Simulation summary

transition-state theory on optB88-vdW//r²SCAN+rVV10 gives the reaction CHO2* + H2O → HCOOH + OH* at a full inhibitor layer of HCOOH (bound by HCOOH + OH* → CHO2* + H2O; 6.7 per nm²) on amorphous HfO2 with 6.7 OH per nm² (1.19 nm² cell, gas at 10 Pa) (remark: r2SCAN+rVV10 missed its lab check on layers' densities and losses; a higher saddle may lie on the way; an unconfirmed saddle; one patch of a glass that a learned potential made; the loss may only thin the layer; with estimated vibrations) a log10 of the net rate per site in s⁻¹, ignoring competing reactions (150 °C) of -4.9, a log10 of the net rate per site in s⁻¹, ignoring competing reactions (250 °C) of -3.4, a log10 of the net rate per site in s⁻¹, ignoring competing reactions (350 °C) of -2.3 and a log10 of the net rate per site in s⁻¹, ignoring competing reactions (450 °C) of -1.5.

transition-state theory on r²SCAN+rVV10 gives the reaction Mo(PhEt)2 → C16H19Mo* + H* (by C-H scission; Mo(PhEt)2 = bis(ethylbenzene)molybdenum) on a-MoO3 with 4.1 OH/nm² (Mo native oxide model) (1.46 nm² periodic slab, gas held at 10 Pa) (remark: this method missed its lab check on sticking probabilities; a higher saddle may lie on the way; a lower path may exist; one patch of a glass that a learned potential made; the product can fall back, so it assumes a further step that takes 1 s; with estimated vibrations) a log10 of the net rate per site in s⁻¹, ignoring competing reactions (150 °C) of -20.5, a log10 of the net rate per site in s⁻¹, ignoring competing reactions (250 °C) of -16.7, a log10 of the net rate per site in s⁻¹, ignoring competing reactions (350 °C) of -14.1 and a log10 of the net rate per site in s⁻¹, ignoring competing reactions (450 °C) of -12.2.

transition-state theory on r²SCAN+rVV10 gives the reaction Ru(acac)2(CO)2 → Ru(acac)2(CO)* + CO* (Ru(acac)2(CO)2 = bis(acetylacetonato)dicarbonylruthenium) at a full inhibitor layer of butanethiol (bound by BuSH → C4H9S* + ½ H2; 5.7 per nm²) on bare Ru(0001) (1.57 nm² cell, gas at 10 Pa) (remark: not checked against measurements; a surface atom is drawn up, over an unknown barrier; from a constrained structure, not a true saddle; the final products' energy is unknown; with estimated vibrations) a log10 of the net rate per site in s⁻¹, ignoring competing reactions (150 °C) of -64.0, a log10 of the net rate per site in s⁻¹, ignoring competing reactions (250 °C) of -52.5 and a log10 of the net rate per site in s⁻¹, ignoring competing reactions (350 °C) of -44.6.

transition-state theory on rev-vdW-DF2//r²SCAN+rVV10 gives the reaction MoCl5 → MoCl4* + Cl* at a full inhibitor layer of (dimethylamino)trimethylsilane (bound by SiMe3(NMe2) → SiC3H9* + C2H6N*; 1.2 per nm²) on W(110), with half a layer of O in threefold hollows (2×1) (1.70 nm² cell, gas at 10 Pa) (remark: not checked against measurements; its electronic state is in doubt; the product can fall back, so it assumes a further step that takes 1 s; with estimated vibrations) a log10 of the net rate per site in s⁻¹, ignoring competing reactions (250 °C) of 4.1, a log10 of the net rate per site in s⁻¹, ignoring competing reactions (400 °C) of 1.8 and a log10 of the net rate per site in s⁻¹, ignoring competing reactions (550 °C) of -1.0.

transition-state theory on r²SCAN+rVV10 gives the reaction [C8H18O3P]* + Ru(tmm)(CO)3 → [C8H18O3P]Ru(tmm)(CO)2* + CO (Ru(tmm)(CO)3 = tricarbonyl(trimethylenemethane)ruthenium) at a full inhibitor layer of octylphosphonic acid (bound by OctPO3H2 → PC8H18O3* + ½ H2; 5.0 per nm²), less one molecule per cell, on clean TiN (100) facet (1.78 nm² periodic slab, gas held at 10 Pa) (remark: not checked against measurements; from a constrained structure, not a true saddle; its electronic state is in doubt; the final products' energy is unknown; with estimated vibrations) a log10 of the net rate per site in s⁻¹, ignoring competing reactions (150 °C) of -41.8, a log10 of the net rate per site in s⁻¹, ignoring competing reactions (250 °C) of -34.3 and a log10 of the net rate per site in s⁻¹, ignoring competing reactions (350 °C) of -29.2.

transition-state theory on rev-vdW-DF2//r²SCAN+rVV10 predicts that the reaction MoF6 → MoF5* + F* at a full inhibitor layer of aniline (bound by aniline → C6H6N* + ½ H2; 2.6 per nm²) on Mo(110) (clean surface) (1.54 nm² periodic slab, gas held at 10 Pa) (remark: not checked against measurements; each molecule is taken to wait as the bound ion; the adsorbed precursor is ionized, so this holds only at about one per cell; the inhibitors move aside, over an unknown barrier; the product can fall back, so it assumes a further step that takes 1 s; with estimated vibrations) has a log10 of the net rate per site in s⁻¹, ignoring competing reactions (250 °C) of -4.0, a log10 of the net rate per site in s⁻¹, ignoring competing reactions (400 °C) of -3.5 and a log10 of the net rate per site in s⁻¹, ignoring competing reactions (550 °C) of -4.5.

transition-state theory on optB88-vdW//r²SCAN+rVV10 gives the reaction O-[C6H12BO2]* + MoO2Cl2 → O-MoOCl2(O[C6H12BO2])* at a full inhibitor layer of pinacolborane (bound by HBpin + H* → BC6H12O2* + H2; 2.7 per nm²), less one molecule per cell, on amorphous Al2O3 with 7.2 OH/nm² (1.11 nm² periodic slab, gas held at 10 Pa) (remark: not checked against measurements; one patch of a glass that a learned potential made; the product can fall back, so it assumes a further step that takes 1 s; the slab has a lower form; with estimated vibrations) a log10 of the net rate per site in s⁻¹, ignoring competing reactions (250 °C) of -11.3, a log10 of the net rate per site in s⁻¹, ignoring competing reactions (400 °C) of -11.9 and a log10 of the net rate per site in s⁻¹, ignoring competing reactions (550 °C) of -12.4.

transition-state theory on optB88-vdW//r²SCAN+rVV10 predicts that the reaction Ru(EtCp)(dmpd) → C14H19Ru* + H* (by C-H scission; Ru(EtCp)(dmpd) = (2,4-dimethylpentadienyl)(ethylcyclopentadienyl)ruthenium) on amorphous WO3, OH coverage 4.1 nm⁻² (native WOx model) (1.46 nm² periodic slab, gas held at 10 Pa) (remark: r2SCAN+rVV10 missed its lab check on sticking probabilities; a by-product's leaving isn't counted; an upper limit; from a constrained structure, not a true saddle; its electronic state is in doubt; one patch of a glass that a learned potential made; the product can fall back, so it assumes a further step that takes 1 s; with estimated vibrations) has a log10 of the net rate per site in s⁻¹, ignoring competing reactions (150 °C) of -14.6, a log10 of the net rate per site in s⁻¹, ignoring competing reactions (250 °C) of -14.6, a log10 of the net rate per site in s⁻¹, ignoring competing reactions (350 °C) of -14.6 and a log10 of the net rate per site in s⁻¹, ignoring competing reactions (450 °C) of -14.6.

transition-state theory on optB88-vdW//r²SCAN+rVV10 gives the reaction Ru(EtCp)2 → Ru(EtCp)* + EtCp* (Ru(EtCp)2 = bis(ethylcyclopentadienyl)ruthenium) at a full inhibitor layer of aniline (bound by aniline → aniline*; 1.3 per nm²) on Ir(111) (clean surface) (1.59 nm² periodic slab, gas held at 10 Pa) (remark: not checked against measurements; from a constrained structure, not a true saddle; the product can fall back, so it assumes a further step that takes 1 s; the top may be a constrained point on the way into the layer; with estimated vibrations) a log10 of the net rate per site in s⁻¹, ignoring competing reactions (150 °C) of 3.9, a log10 of the net rate per site in s⁻¹, ignoring competing reactions (250 °C) of 3.0 and a log10 of the net rate per site in s⁻¹, ignoring competing reactions (350 °C) of 0.3.

transition-state theory on r²SCAN+rVV10 predicts that the reaction AlHMe2 → AlMe2* + H* (AlHMe2 = hydridodimethylaluminium) at a full inhibitor layer of butanethiol (bound by BuSH → C4H9S* + ½ H2; 6.1 per nm²), less one molecule per cell, on bare Cu(111) (1.48 nm² cell, gas at 10 Pa) (remark: not checked against measurements; assumes that the H is carried off; with estimated vibrations) has a log10 of the net rate per site in s⁻¹, ignoring competing reactions (150 °C) of 4.5, a log10 of the net rate per site in s⁻¹, ignoring competing reactions (250 °C) of 4.5 and a log10 of the net rate per site in s⁻¹, ignoring competing reactions (350 °C) of 4.4.

transition-state theory on r²SCAN+rVV10 predicts that the reaction Ru(tmm)(CO)3 → Ru(tmm)(CO)2* + CO (Ru(tmm)(CO)3 = tricarbonyl(trimethylenemethane)ruthenium) at a full inhibitor layer of butylphosphonic acid (bound by BuPO3H2 → PC4H10O3* + H*; 2.8 per nm²), less one molecule per cell, on native cobalt oxide, modelled as wurtzite CoO(0001) with 5.7 bridging OH/nm² (1.40 nm² periodic slab, gas held at 10 Pa) (remark: not checked against measurements; a product has no bond to the surface, and might desorb; an unconfirmed saddle; the separated products may be too high; with estimated vibrations) has a log10 of the net rate per site in s⁻¹, ignoring competing reactions (150 °C) of -10.3, a log10 of the net rate per site in s⁻¹, ignoring competing reactions (250 °C) of -8.4 and a log10 of the net rate per site in s⁻¹, ignoring competing reactions (350 °C) of -7.1.

transition-state theory on r²SCAN+rVV10 gives the reaction O-[C3H9Si]* + Ru(EtCp)(NC4H4) → O-Ru(NC4H4)* + [C3H9Si]EtCp (Ru(EtCp)(NC4H4) = (ethylcyclopentadienyl)(pyrrolyl)ruthenium) at a full inhibitor layer of (dimethylamino)trimethylsilane (bound by SiMe3(NMe2) + H* → SiC3H9* + C2H7N; 2.8 per nm²), less one molecule per cell, on amorphous SiO2 with 4.1 OH/nm² (1.45 nm² periodic slab, gas held at 10 Pa) (remark: not checked against measurements; a higher saddle may lie on the way; from a constrained structure, not a true saddle; one patch of a glass that a learned potential made; the slab has a lower form; with estimated vibrations) a log10 of the net rate per site in s⁻¹, ignoring competing reactions (150 °C) of -40.6, a log10 of the net rate per site in s⁻¹, ignoring competing reactions (250 °C) of -33.3 and a log10 of the net rate per site in s⁻¹, ignoring competing reactions (350 °C) of -28.3.

transition-state theory on rev-vdW-DF2//r²SCAN+rVV10 predicts that the reaction Ru(cymene)(chd·H)* + H2 → RuH(cymene)(chd·H)* + H* (with that H on an atom that held the fragment) on amorphous Si3N4 with 4.3 NH2 and 4.3 NH per nm², carrying the product of N-H* + Ru(cymene)(chd) → N-Ru(cymene)(chd·H)* (1.16 nm² cell, gas at 10 Pa) (remark: not checked against measurements; a lower path may exist; its edge-sharing tetrahedra may be unusually reactive; one patch of a glass that a learned potential made; the product can fall back, so it assumes a further step that takes 1 s; the reference surface relaxed to a lower form; the slab has a lower form; the surface rearranged as it relaxed; with estimated vibrations) has a log10 of the net rate per site in s⁻¹, ignoring competing reactions (150 °C) of -15.3, a log10 of the net rate per site in s⁻¹, ignoring competing reactions (250 °C) of -14.6, a log10 of the net rate per site in s⁻¹, ignoring competing reactions (350 °C) of -14.1 and a log10 of the net rate per site in s⁻¹, ignoring competing reactions (450 °C) of -13.7.

transition-state theory on ωB97M-V//r²SCAN+rVV10 gives the reaction O-H* + HfCl4 → O-HfCl3* + HCl at a full inhibitor layer of acetic acid (bound by AcOH + OH* → C2H3O2* + H2O; 4.5 per nm²), less one molecule per cell, on m-ZrO2(-111) hydroxylated with 4.5 bridging OH nm⁻² (1.33 nm² periodic slab, gas held at 10 Pa) (remark: not checked against measurements; with estimated vibrations) a log10 of the net rate per site in s⁻¹, ignoring competing reactions (150 °C) of 1.3, a log10 of the net rate per site in s⁻¹, ignoring competing reactions (250 °C) of 3.8 and a log10 of the net rate per site in s⁻¹, ignoring competing reactions (350 °C) of 4.1.